Computed values

With DFT-r2SCAN, we obtain for Ta3MnGa2C2 [P3m1] a Ta-5d N(E_F) per eV per Ta atom of 0.54, a Mn-3d N(E_F) per eV per Mn atom of 0.60, a Ga-4s N(E_F) per eV per Ga atom of 0.009, a Ga-4p N(E_F) per eV per Ga atom of 0.14 and a C-2p N(E_F) per eV per C atom of 0.069.

Calculations on La2NF [R-3m] with DFT-r2SCAN yield a La-5d N(E_F) per eV per La atom of 0.46, a La-4f N(E_F) per eV per La atom of 0.11, a N-2p N(E_F) per eV per N atom of 0.034 and a F-2p N(E_F) per eV per F atom of 0.022.